* TiCl4 adsorbed on chlorinated monoclinic HfO2(-111), with 2.3 terminal Cl and 6.9 bridging Cl per nm², coverage 0.76 per nm², intact: r2SCAN+rVV10 closest-contact distance between adsorbate Cl and surface Cl atoms not bonded to each other 3.49 Å, largest-magnitude change in Ti-Cl bond length on adsorption (signed) 0.005 Å
* SiCl$_4$ adsorption on Ge(100)-2×1 with a single Cl on each atom of every dimer, coverage 0.78 × 10¹⁴ cm⁻², molecular state: r2SCAN+rVV10 closest-contact distance between adsorbate Cl and surface Cl atoms not bonded to each other 3.52 Å, largest-magnitude change in Si-Cl bond length on adsorption (signed) 0.003 Å